Computed values

compound	case	method	remark	nuclear quadrupole coupling constant C_Q of ¹⁷O [MHz]
amorphous-phase InGaZnO4	O atom (bonded to 2 In and 1 Zn; 1.61 Å from the defect) at interstitial H (charge -1; as a hydroxyl; nearest metals Ga at 2.6 Å, Zn at 2.6 Å, Zn at 2.8 Å, In at 2.9 Å and In at 3.1 Å)	LAK on r²SCAN geometries	such values missed their lab check; a learned potential made the glass; metals trap two of the electrons, and in HSE06 such forms are almost never as stable as charge +1	2.84